## Au₂PbS₃ [#9]
PBE+D3 results
hole mass (harmonic mean over directions): 0.393 m_e

## CuCo2BiO4 [C2/m]
PBE+U results
remark: doubtful
density of states within about 0.2 eV of the Fermi level: 0.262 states/eV per atom